Computed values

| Formula | Symmetry | Case | Method | Remark | Result |
|---|---|---|---|---|---|
| gaseous YCl2(OiPr) | - | name: dichloro(isopropoxo)yttrium | binary-encounter-Bethe (BEB) theory on Hartree-Fock orbitals with an ωB97M-V threshold | not checked against measurements; Hartree-Fock's electronic state may differ from DFT's | ⟨σ_ion v⟩ for Maxwellian electrons at kT_e = 2 eV 3.1e-16 m³/s; ⟨σ_ion v⟩ for Maxwellian electrons at kT_e = 3 eV 3.1e-15 m³/s; ⟨σ_ion v⟩ for Maxwellian electrons at kT_e = 5 eV 2.3e-14 m³/s; ⟨σ_ion v⟩ for Maxwellian electrons at kT_e = 10 eV 1.3e-13 m³/s |
| polar orthorhombic (Pca21) ZrO2 with Ba on 6.25% of the cation sites and compensating vacancies on 3.12% of the O sites | - | (001) film at +2% biaxial strain, one quasi-random Zr30Ba2O62 cell, single domain, axis 1 the long one and 3 along the polarization as counted from fluorite | r2SCAN+rVV10 | not checked against measurements | stiffness tensor element c44 73 GPa; stiffness tensor element c55 54 GPa; stiffness tensor element c66 70 GPa |
| reaction TiCp(NH)* → TiCpN* + H* on N/Ti-terminated TiN(100) | - | - | harmonic transition-state theory on RPBE//rev-vdW-DF2 | the barrier may be too low, as DFT didn't follow the whole path | log10(k1/s⁻¹), forward step, T = 200 °C 1.0; log10(k1/s⁻¹), forward step, T = 300 °C 3.0; log10(k1/s⁻¹), forward step, T = 400 °C 4.4; log10 kb (s⁻¹ per site, unit coverages) at 300 °C 10.8 |
| diamond-cubic Ge | - | As on a lattice site paired with O at an interstitial site (As_Ge–O_i), ground-state structure at each charge state q | HSE06 | - | change in defect formation energy at -1.5% volumetric strain under hydrostatic deformation, charge state +1, Fermi level at the VBM 106 meV; change in defect formation energy at +1.5% volumetric strain under hydrostatic deformation, charge state +1, Fermi level at the VBM -103 meV; E_f(ε) − E_f(0) for charge state q = +1 with EF at the VBM, biaxial strain ε = -2% in the (001) plane, most favorable orientation 272 meV; E_f(ε) − E_f(0) for charge state q = +1 with EF at the VBM, biaxial strain ε = +2% in the (001) plane, most favorable orientation -12 meV; formation energy at -1% strain under [110] uniaxial stress relative to the unstrained crystal, charge state +1, energetically most favourable orientation, Fermi level at the valence band maximum 71 meV; formation energy at +1% strain under [110] uniaxial stress relative to the unstrained crystal, charge state +1, energetically most favourable orientation, Fermi level at the valence band maximum -40 meV |
| SiHF2(ads) on Mo(111) | - | - | rev-vdW-DF2 | this method missed its lab check | formation energy w.r.t. HF(g) + SiH4(g) + H2(g) -4.55 eV |
| hydrogen diffusion from below toward the Ru(0001) surface | - | from the most stable absorbed state of H at depth 2.15–4.3 Å to that at depth ≤ 2.15 Å, at 1.7 atoms/nm², tunneling ignored | RPBE + harmonic transition-state theory on rescaled rev-vdW-DF2 geometries and vibrations | - | log₁₀ k (T = 200 °C, k in s⁻¹) 5.6; log₁₀ k (T = 300 °C, k in s⁻¹) 6.9; log₁₀ k (T = 400 °C, k in s⁻¹) 7.8 |
| gaseous RuCpEt(CO) | - | name: carbonyl(cyclopentadienyl)(ethyl)ruthenium | B2GP-PLYP-D3(BJ)//ωB97X-D3(BJ) | not checked against measurements | first vertical ionization energy 7.69 eV; adiabatic ionization energy (AIE) 7.17 eV; AEA with rearrangement upon electron attachment 0.68 eV; vertical detachment energy (VDE) of the structurally rearranged anion 1.80 eV |
| Si0.5Ge0.5(100)-(2×1):Cl (one Cl bonded to each dimer atom) | - | band of the Ge-Cl stretch of Cl bonded to Ge (4 modes per cell), cell covering 1.2 square nanometres | PBEsol | one random arrangement of the alloy | intensity-weighted band centre (harmonic) 395 1/cm |
| W + Hg system (two neutral atoms in free space) | - | lowest-lying state found, central collision (b = 0), energy in the centre-of-mass frame | scalar-relativistic MP2 | not checked against measurements; lacks spin-orbit coupling, which matters here; less sure, as one determinant describes the pair poorly | minimum internuclear distance at a collision energy of 10 eV 1.830 angstrom |
| gas-phase ion-pair formation e⁻ + Mo(NtBu)Me2 → Mo(NtBu)Me⁺ + CH3⁻ + e⁻ | - | - | r2SCAN-D4//ωB97X-D3(BJ) | not checked against measurements | thermochemical reaction threshold ΔE(0 K) 8.91 eV |
| amorphous indium gallium zinc oxide (In:Ga:Zn = 5:1:6 in atomic ratio) with interstitial hydrogen | - | q = +1, hydroxyl site: O coordinated by Zn (2.01 Å), In (2.21 Å), In (2.22 Å), next O 1.92 Å away from H | r2SCAN | a learned potential made the glass; this method's wavenumbers just missed their lab check | harmonic O-H stretching frequency 3372 1/cm; length of the O–H bond 0.984 angstrom; Bader charge of the hydrogen atom 0.61 e |
| cleavage of hydrogen from surface-bound CHNH, with CNH and H both staying adsorbed, on NbSi2(10-12) terminated by silicon | - | - | rev-vdW-DF2 | this method missed its lab check | forward activation barrier from the adsorbed reactant 1.02 eV |
| H2O on NH-terminated θ-TaN(0001), a complete NH layer occupying the next N sites | - | undissociated, 1.12 molecules/nm² | r2SCAN+rVV10 | an idealized termination | deformation energy of the substrate 0.05 eV; ΔE_def of the adsorbate 0.00 eV; interaction energy of the deformed adsorbate and surface -0.37 eV; Ec^nl contribution to E_ads -0.11 eV; change in zero-point energy upon adsorption 0.06 eV; maximum adsorbate vibrational wavenumber (harmonic approximation) 3859 1/cm |
| Al3Ti | No. 139 | randomly placed interstitial O atoms, DO22 structure, 6.2 defects/100 lattice sites, stationary atoms, avg. over all directions | r2SCAN + Kubo-Greenwood on PBEsol geometries | not checked against measurements | electrical resistivity in the T → 0 limit 98.6 μΩ·cm; residual resistivity per unit defect concentration 16 μΩ cm per % of sites |
| amorphous In-Ga oxide (In:Ga = 3:1) | - | O atom (bonded to 2 In and 1 Ga; 3.48 Å from the defect) at an O vacancy (charge 0; the missing O was bonded to 4 In; nearest metals In at 1.9 Å, In at 2.1 Å, In at 2.3 Å, In at 3.0 Å and Ga at 3.2 Å) | LAK on r2SCAN geometries | such values missed their lab check; a learned potential made the glass; it may ionize in a larger cell | oxygen-17 quadrupolar coupling C_Q -3.86 MHz |
| Hf(NMe2)4 adsorbed on hydroxylated rutile SnO2(110), with 4.7 terminal OH and 4.7 bridging OH per nm² | - | undissociated, 0.78 molecules/nm² | rev-vdW-DF2//r2SCAN+rVV10 | not checked against measurements; the gap nearly closes, so it's sensitive to the cell and method; depends on the slab's thickness; at best metastable, as a reacted form is lower in r2SCAN+rVV10 | adsorption energy, negative when adsorption is favourable -1.05 eV |
| reaction AsCl2(NCO)(g) + e⁻ → AsCl(NCO)⁺(g) + Cl⁻(g) + e⁻ | - | - | ωB97M-V//ωB97X-D3(BJ) | not checked against measurements | thermochemical reaction threshold ΔE(0 K) 7.91 eV |
| diamond cubic Si | No. 227 | Au on a lattice site paired with C at an interstitial site (Au_Si–C_i), charge 0, spin 3/2, about Cs symmetry, nucleus: Si with 1 C at 1.83 Å, 3 Si at 2.32 to 2.50 Å and 1 Au at 2.48 Å, 1.83 Å from the atom with the most spin | PBEsol on HSE06 geometries | a state with opposed spins is lower; the ground state is unsure; not a gapped ground state in this method; the isotropic part lacks core polarization | ²⁹Si Fermi contact term 5.21 MHz; ²⁹Si anisotropic HFCC A_aniso (A∥ = A_iso + 2A_aniso) -4.37 MHz |
| OH-terminated amorphous Al2O3 (7.2 OH nm⁻²) | - | reaction OH* + tBuCOOH → O2CtBu* + H2O (tBuCOOH = pivalic acid), cell footprint 1.11 nm² | ωB97M-V//r2SCAN+rVV10 | r2SCAN+rVV10 missed its lab check on barriers; one patch of a glass that a learned potential made; the slab has a lower form | saddle-point energy relative to the isolated reactants -1.28 eV |
| the gas-phase ion-pair formation e⁻ + HNEt2 → CH3CH2NHCH2CH2⁺ (rearranged) + H⁻ + e⁻ | - | parent molecule: diethylamine | ωB97M-V//ωB97X-D3(BJ) | not checked against measurements | thermochemical reaction threshold ΔE(0 K) 8.26 eV |
| ligand-dissociation step Ni(CH3NC(CH3)NCH2)* ⟶ Ni* + CH3NC(CH3)NCH2* at the Ni(111) surface | - | - | rev-vdW-DF2 | this method missed its lab check | forward activation barrier from the adsorbed reactant 0.39 eV |
| Si-doped t-HfO2 (P42/nmc, 12.5% Si on cation sites) | - | zero pressure, one Hf28Si4O64 SQS | r2SCAN+rVV10 | not checked against measurements; the tetragonal cell is distorted, and is tetragonal only on average | short lattice constant of the pseudocubic cell 5.000 angstrom; middle pseudocubic lattice parameter 5.025 angstrom; max(apc, bpc, cpc) 5.221 angstrom |
| aqueous Ge–Si oxidation reaction between H2O2 and the Ge(SiH3)(OH)2–SiH3 molecular cluster model of SiGe | - | microsolvated by 6 additional H2O, c(etchant) = 1 mol/L, oxidation in multiple steps | PBE0-D3(BJ)/SMD//B3LYP-D4 | this method missed its lab check | complexation free energy at 25 °C (reactant complex minus separated reactants) 8.9 kJ/mol; relative Gibbs free energy of TS1 (Si-O bond forming and 3 H transfers, 25 °C, separated reactants set to zero) 74.1 kJ/mol; Gibbs free energy change from the isolated reactants to the first intermediate, in which the bond remains intact, at 25 °C 47.3 kJ/mol; Gibbs energy of the second reaction intermediate referenced to the infinitely separated reactants (after bond scission, with no group in its place, 25 °C) 39.9 kJ/mol; Gibbs energy of the third transition state relative to the separated reactants (Ge-O forms, O-O breaks and 2 H transfers, 25 °C) 76.7 kJ/mol; product-complex free energy at 25 °C, referenced to the free reactants -422.3 kJ/mol |
| a parallel bilayer of MoSe2 in AbA BcB stacking | - | at +1% biaxial strain, sites lettered from the bottom, anions in capitals | r2SCAN+rVV10 | not checked against measurements | areal density of electrons transferred from the bottom to the top layer 1.59 ×10¹² cm⁻² |